Computed values

According to HSE06, the C_Al-Si_Al associate in corundum (alumina) (charge -1, spin 1/2, about C1 symmetry, nucleus: O with 1 Si at 1.63 Å and 2 Al at 1.84 to 1.85 Å, 2.48 Å from the atom with the most spin) has a principal ¹⁷O hyperfine value (smallest in size) of -4.42 MHz, a principal ¹⁷O hyperfine value (middle in size) of -4.52 MHz, a principal ¹⁷O hyperfine value (largest in size) of -15.5 MHz and a core-polarization part of the isotropic ¹⁷O hyperfine coupling of 2.61 MHz.

At the HSE06 level, S on O's site in monoclinic ZrO2 (space group P21/c) (charge -1, spin 1/2, on the O site with 3 Zr at a mean 2.09 Å, about C1 symmetry, nucleus: O with 4 Zr at 2.14 to 2.23 Å, 2.17 Å from the atom with the most spin) shows a principal ¹⁷O hyperfine value (smallest in size) of -3.19 MHz, a principal ¹⁷O hyperfine value (middle in size) of 3.67 MHz, a principal ¹⁷O hyperfine value (largest in size) of 5.09 MHz and a core-polarization part of the isotropic ¹⁷O hyperfine coupling of 0.35 MHz.

According to HSE06, In on Hf's site next to interstitial Cu in monoclinic HfO2 (space group P21/c) (charge -1, spin 1/2, about C1 symmetry, nucleus: O with 1 Cu at 1.97 Å, 2 Hf at 2.07 to 2.12 Å and 1 In at 2.20 Å, 1.97 Å from the atom with the most spin) (remark: this charge is never the stable one) has a principal ¹⁷O hyperfine value (smallest in size) of -17.7 MHz, a principal ¹⁷O hyperfine value (middle in size) of -18.1 MHz, a principal ¹⁷O hyperfine value (largest in size) of -56.6 MHz and a core-polarization part of the isotropic ¹⁷O hyperfine coupling of 10.5 MHz.

According to HSE06, the Al_Si-Al_Si associate in zircon (ZrSiO4) (charge -1, spin 1/2, about Cs symmetry, nucleus: O with 1 Al at 1.81 Å and 2 Zr at 2.22 to 2.34 Å, with the most spin) (remark: this charge is never the stable one) has a principal ¹⁷O hyperfine value (smallest in size) of 75.6 MHz, a principal ¹⁷O hyperfine value (middle in size) of 77.8 MHz, a principal ¹⁷O hyperfine value (largest in size) of -292 MHz and a core-polarization part of the isotropic ¹⁷O hyperfine coupling of 104 MHz.

According to HSE06, the Al_Zr-W_Hf associate in ordered Hf0.5Zr0.5O2 (space group Pc) (polar orthorhombic phase, Hf and Zr in alternate (001) planes, charge -2, spin 3/2, about C1 symmetry, nucleus: O with 1 Hf at 2.10 Å, 1 W at 2.10 Å and 1 Zr at 2.11 Å, 2.1 Å from the atom with the most spin) has a principal ¹⁷O hyperfine value (smallest in size) of -0.19 MHz, a principal ¹⁷O hyperfine value (middle in size) of 1.29 MHz, a principal ¹⁷O hyperfine value (largest in size) of 4.74 MHz and a core-polarization part of the isotropic ¹⁷O hyperfine coupling of 1.01 MHz.